DFT results

We ran GGA-PBEsol on KVF3 (Pm-3m) (on the lattice of KMgF3) and found that its maximum local spin moment is 2.540 μB.
We ran PW91 on TiF2 (titanium(II) fluoride) (Fm-3m) and found that its maximum local spin moment is 1.515 μB.
We ran revPBE on TiBr2 (titanium(II) bromide) (Fm-3m) and found that its maximum local spin moment is 1.496 μB.
When NiTe (nickel monotelluride) (P63/mmc) (in the PdTe lattice) is calculated with HSE, the maximum local spin moment is 1.415 μB.
We ran GGA-PBEsol on ZrCoSb (F-43m) (in the TiCoSb lattice) and found that its maximum local spin moment is 0.000 μB.
When VCoSn (F-43m) (in the NbCoSn lattice) is calculated with GGA-PBEsol, the maximum local spin moment is 0.000 μB.
We ran DFT-LDA on NbFeBi (F-43m) (in the NbFeSb lattice) and found that its maximum local spin moment is 0.000 μB.
We ran DFT-LDA on TiNiGe (F-43m) (in the TiNiSn lattice) and found that its maximum local spin moment is 0.000 μB.